{"compound": "NdMo6Te8 (neodymium molybdenum telluride)", "space_group": "R-3", "method": "PBEsol", "density of states within about 0.4 eV of the Fermi level [states/eV per atom]": 0.663, "spin polarisation near the Fermi level [%]": 50.47, "largest spin moment on one atom [μB]": 3.158}
{"compound": "Pt3Ni5Ge2Si2", "space_group": "P3m1", "method": "r²SCAN", "density of states within about 0.4 eV of the Fermi level [states/eV per atom]": 0.386}
{"compound": "Mo3ReS8 (molybdenum rhenium sulfide)", "space_group": "Pmm2", "method": "r²SCAN", "density of states within about 0.4 eV of the Fermi level [states/eV per atom]": 0.255}
{"compound": "intermetallic Fe9NiPtPd", "space_group": "Pm", "method": "PBEsol", "density of states within about 0.4 eV of the Fermi level [states/eV per atom]": 1.010, "spin polarisation near the Fermi level [%]": -47.36, "largest spin moment on one atom [μB]": 2.722}